Mg substituting for one W atom at a depth of 3.1 Å in Si-terminated tetragonal WSi₂(112) by r2SCAN+rVV10 on rescaled rev-vdW-DF2 geometries (remark: the same calculation in rev-vdW-DF2 missed its lab check on pure metals) → reaction energy ΔE for host + Mg(s) → Mg-substituted host + W(s) 2.23 eV, solute segregation energy (zero at the corresponding site 5.1 Å deep, negative where this site is more stable) -0.26 eV
Ti_Si defect 3.8 Å beneath the Co/Si-terminated (110) surface of CoSi₂ by rev-vdW-DF2 (remark: this method missed its lab check on pure metals) → reaction energy ΔE for host + Ti(s) → Ti-substituted host + Si(s) -0.32 eV
substitutional Ti on one Si site 1.9 Å below the Si-terminated NbSi₂(10-12) surface by rev-vdW-DF2 (remark: this method missed its lab check on pure metals) → reaction energy ΔE for host + Ti(s) → Ti-substituted host + Si(s) 0.98 eV, solute segregation energy (zero at the corresponding site 4.1 Å deep, negative where this site is more stable) 0.01 eV
Si-terminated Mo₃Si(110) with one Mo atom 0.6 Å below the surface replaced by Br, Br relaxes off the site by BEEF-vdW on rescaled rev-vdW-DF2 geometries (remark: the same calculation in rev-vdW-DF2 missed its lab check on pure metals; metastable, as the impurity lies lower away from the site) → substitution energy ΔE_sub (Br source: HBr gas minus 0.5 H₂, Mo sink: solid Mo) 1.26 eV, solute segregation energy (zero at the corresponding site 4.1 Å deep, negative where this site is more stable) -3.69 eV
substitutional Ru on one Si site 2.7 Å below the Si-terminated IrSi(011) surface, axes b < a < c by r2SCAN+rVV10 on rescaled rev-vdW-DF2 geometries (remark: the same calculation in rev-vdW-DF2 missed its lab check on pure metals; a whole plane shifted sideways, so it may depend on the slab's size) → reaction energy ΔE for host + Ru(s) → Ru-substituted host + Si(s) 3.66 eV
In-doped Pd(111) (one substitutional In in the topmost layer) by RPBE on rescaled rev-vdW-DF2 geometries (remark: the same calculation in rev-vdW-DF2 missed its lab check on pure metals) → E_form(In_Pd) with respect to InH₃(g) − 3/2 H₂(g) and solid Pd -3.83 eV, solute segregation energy (zero at the corresponding site 4.5 Å deep, negative where this site is more stable) -0.24 eV
Si in place of one Ni atom 2.1 Å below the Al/Ni-terminated NiAl(110) surface by rev-vdW-DF2 (remark: this method missed its lab check on pure metals) → Si-for-Ni substitutional energy E_subst (reference states: pure solid Si, pure ferromagnetic solid Ni) 1.57 eV, solute segregation energy (zero at the corresponding site 4.2 Å deep, negative where this site is more stable) -0.60 eV
Mo in place of one Al atom 1.1 Å below the Al-terminated Al3Ti(110) surface by RPBE on rescaled rev-vdW-DF2 geometries (remark: the same calculation in rev-vdW-DF2 missed its lab check on pure metals) → reaction energy ΔE for host + Mo(s) → Mo-substituted host + Al(s) 0.57 eV, solute segregation energy (zero at the corresponding site 4.0 Å deep, negative where this site is more stable) -0.21 eV
B in place of one Pt atom 1.0 Å below the Si-terminated PtSi(011) surface, axes b < a < c by BEEF-vdW on rescaled rev-vdW-DF2 geometries (remark: the same calculation in rev-vdW-DF2 missed its lab check on pure metals; a host atom moved far off its site) → E_form(B_Pt) with respect to BH₃(g) − 3/2 H₂(g) and solid Pt 1.43 eV, solute segregation energy (zero at the corresponding site 4.0 Å deep, negative where this site is more stable) -0.12 eV
single Ni dopant replacing a host atom 0.7 Å under the Ru(10-10) surface by BEEF-vdW on rescaled rev-vdW-DF2 geometries (remark: the same calculation in rev-vdW-DF2 missed its lab check on pure metals) → substitutional incorporation energy of Ni from its ferromagnetic elemental solid, with the displaced Ru placed in solid Ru 0.01 eV, solute segregation energy (zero at the corresponding site 4.6 Å deep, negative where this site is more stable) -0.30 eV
substitutional Ti at the Cu site 1.0 Å below the Al-terminated θ-CuAl₂(001) surface by rev-vdW-DF2 (remark: this method missed its lab check on pure metals) → reaction energy ΔE for host + Ti(s) → Ti-substituted host + Cu(s) 0.64 eV, solute segregation energy (zero at the corresponding site 3.5 Å deep, negative where this site is more stable) -0.56 eV
B replacing one Ni atom in the topmost atomic layer of the Ni-terminated (100) surface of δ-Ni₂Si, axes b < a < c by BEEF-vdW on rescaled rev-vdW-DF2 geometries (remark: the same calculation in rev-vdW-DF2 missed its lab check on pure metals; the clean slab may be magnetic) → substitution energy ΔE_sub (B source: BH₃ gas minus 3/2 H₂, Ni sink: bulk ferromagnetic Ni) 0.08 eV
Ir substituting for one Si atom at a depth of 4.4 Å in Si-terminated C54 TiSi₂(111), axes a < b < c by r2SCAN+rVV10 on rescaled rev-vdW-DF2 geometries (remark: the same calculation in rev-vdW-DF2 missed its lab check on pure metals; the clean surface is partly reconstructed) → reaction energy ΔE for host + Ir(s) → Ir-substituted host + Si(s) 0.50 eV
Ga substituting for one Mo atom at a depth of 5.0 Å in Si-terminated tetragonal MoSi₂(112) by BEEF-vdW on rescaled rev-vdW-DF2 geometries (remark: the same calculation in rev-vdW-DF2 missed its lab check on pure metals) → E_form(Ga_Mo) with respect to GaH₃(g) − 3/2 H₂(g) and solid Mo 2.43 eV
In in place of one Al atom 2.5 Å below the Al/Sc-terminated Al3Sc(111) surface by r2SCAN+rVV10 on rescaled rev-vdW-DF2 geometries (remark: the same calculation in rev-vdW-DF2 missed its lab check on pure metals) → E_form(In_Al) with respect to InH₃(g) − 3/2 H₂(g) and solid Al -1.75 eV, solute segregation energy (zero at the corresponding site 4.9 Å deep, negative where this site is more stable) -0.03 eV
stepped Mo(321) with one Mo atom at a depth of 0.7 Å replaced by Ru by BEEF-vdW on rescaled rev-vdW-DF2 geometries (remark: the same calculation in rev-vdW-DF2 missed its lab check on pure metals) → reaction energy ΔE for host + Ru(s) → Ru-substituted host + Mo(s) -0.02 eV, solute segregation energy (zero at the corresponding site 4.0 Å deep, negative where this site is more stable) -0.52 eV